Computed values

[DD-r2SCANH with spin-orbit coupling] RuSiSe in Pmn2_1: calculated band gap = 0.93 eV
[HSE06 hybrid DFT] HfW2O8 (hafnium tungstate) in C2/m: calculated band gap = 4.74 eV
[DD-RSH-CAM with spin-orbit coupling] Cd5P2I4 in C222: calculated band gap = 2.54 eV
[an optimally tuned hybrid with spin-orbit coupling] BiHfVO6 in P21212: calculated band gap = 4.22 eV